DFT results

## Hf1 Mg1 O6 Sc1 Y1 in No. 146
r²SCAN results
max. Γ phonon freq. (computed cell): 674.4 1/cm
enthalpy of mixing ΔH_mix from the R3 end members MgY₂HfO₆ and MgSc₂HfO₆: 16.30 meV/atom